First-principles data

Calculations on orthorhombic silicon diphosphide (Pbam) with r2SCAN+SOC yield a thermopower S (undoped, a direction, 600 K) of 407 μV/K and a thermopower S (undoped, c direction, 600 K) of -1072 μV/K.